Computed values

- P1 Zr3 (P4_2/n): r2SCAN mean atomic volume 19.7 Å^3/atom
- baddeleyite-type HfO2, Y_Hf–Cu_i pair: HSE06 (1+/2+) double donor level above the valence band 0.86 eV, (1+/2+) double donor level below the conduction band 4.82 eV, (0/1+) donor level above the valence band 2.68 eV, (0/1+) donor level below the conduction band 3.01 eV, (2−/0) transition level above the valence band 5.02 eV, (2−/0) transition level below the conduction band 0.66 eV
- perovskite CuSeO3 (Pnma), (101) surface, ending in O over 2 Se, 2 O and 2 O: r2SCAN surface formation energy 0.50 J/m²
- Sm(SeO<sub>3</sub>)Cl (Pnma), Mg replacing Sm: r2SCAN with HSE06 band edges (remark: further charges may be stable) zero-phonon line for electron capture in charge state 0 4.56 eV, relaxation energy for electron capture in charge state 0 1.52 eV, average phonon energy ⟨ħω⟩ for electron trapping at a defect of charge 0 30 meV, lower limit of the Huang-Rhys parameter for electron capture at q = 0 51.1, classical energy barrier to non-radiative electron capture by the defect in charge state 0 1.51 eV, emission maximum assuming radiative electron capture by a center of charge 0 3.04 eV